Crystal & System & Functional & Remark & Result \\
\hline
migration of atomic fluorine into the Mo(321) stepped surface & initial state: most stable subsurface site down to 2.15 Å, final state: most stable site 2.15–4.3 Å deep, moving atom: the most weakly adsorbed of 6 F per cell (10.8 nm⁻²), others remain adsorbed & r2SCAN+rVV10 on rescaled rev-vdW-DF2 geometries & not checked against measurements & zero-point-exclusive overall barrier height 0.82 eV \\
surface-fluorinated monoclinic HfO$_2$(-111) (F coverage: 18.3 atoms/nm²) & ligand transfer F* + SiF2Cl2 → Cl* + SiF3Cl, which hands Cl to a top Hf atom (originally bonded to 5 F and 3 O), A = 1.31 nm² per surface cell & ωB97M-V//r2SCAN+rVV10 & r2SCAN+rVV10 missed its lab check on barriers; other bonds change too; the barrier may be largely the molecule's release from another site; the product has a lower form; the starting site has a lower form; the surface is metastable, as it has a lower form & E$_a$,overall (largest rise from any state to a later one, incl. desorption) 1.26 eV \\
inward N transport at the C54-TiSi$_2$(131) surface terminated by both Si and Ti & axes a < b < c, the most weakly bound atom of an adsorbed layer of 5.4 N atoms/nm² (4 per cell), with the others left on the surface, from its most stable site on the surface to that up to 2.15 Å deep & r2SCAN+rVV10 on rescaled rev-vdW-DF2 geometries & not checked against measurements; a lower route may have been missed & zero-point-exclusive overall barrier height 1.10 eV \\